{"formula": "MgHgZn2Te4", "sg": "P-4m2", "case": "ε_[100] = -2.25%, uniaxial", "xc": "GGA-PBE", "calculated E_gap [eV]": 0.59}
{"formula": "PbSi4CGe4", "sg": "Imm2", "case": "+1% biaxial strain in the (001) plane", "xc": "GGA-PBE", "strain energy [meV per atom]": 1.583, "average in-plane stress (tensile positive) [GPa]": 1.265}
{"formula": "WMo5", "sg": "P2/m", "case": "-0.5% uniaxial strain along [100]", "xc": "PET-OMat-S (machine-learned potential)", "strain energy [meV per atom]": 0.318, "uniaxial stress (tension positive) [GPa]": -1.328}
{"formula": "SnGeSiO6", "sg": "P2", "xc": "GGA-PBE", "calculated E_gap [eV]": 3.12}
{"formula": "NaCl-type barium monosulfide", "case": "P = 0.5 GPa", "xc": "GGA-PBE", "calculated E_gap [eV]": 2.21, "expt.": "BaS (Fm-3m) at ambient pressure: band gap = 4.0 eV"}
{"formula": "InGaNSb", "sg": "R3m", "case": "+0.8% biaxial strain in the (0001) plane", "xc": "GGA-PBEsol", "length of lattice vector a [Å]": 3.909, "unit-cell parameter c [Å]": 19.66, "mass per unit volume [g cm⁻³]": 6.136, "mean distance to the closest neighbouring atom [Å]": 2.187, "min. Sb–1NN distance [Å]": 2.570, "maximum first-shell bond length around antimony [Å]": 2.857}
{"formula": "SnSi7", "sg": "P-43m", "case": "(001) plane strained biaxially by -1%", "xc": "GFN1-xTB (tight binding)", "strain energy [meV per atom]": 1.737, "average in-plane stress (tensile positive) [GPa]": -1.236}
{"formula": "Ti7IrSi8", "sg": "Pm", "case": "(001) plane strained biaxially by +0.5%", "xc": "MACE-MPA-0 (machine-learned potential)", "strain energy [meV per atom]": 0.481, "average in-plane stress (tensile positive) [GPa]": 1.063}